{"formula": "ordered AlP0.625Sb0.375", "sg": "Pm", "case": "ε_biax = +0.75% in the (010) plane", "xc": "MACE-MPA-0+D3(BJ) (machine-learned potential)", "remark": "without LO-TO splitting", "highest Γ-point phonon frequency [cm-1]": 419}
{"formula": "Mn2SiSe4", "sg": "Cmmm", "xc": "GGA-PBEsol", "remark": "without LO-TO splitting", "highest Γ-point phonon frequency [cm-1]": 373}
{"formula": "CsK2AsO4", "sg": "I-42m", "case": "at 5 GPa", "xc": "r2SCAN+D4", "remark": "without LO-TO splitting", "highest Γ-point phonon frequency [cm-1]": 822}
{"formula": "PtNiGeSi", "sg": "Pmm2", "xc": "GGA-PBEsol", "remark": "without LO-TO splitting", "highest Γ-point phonon frequency [cm-1]": 389}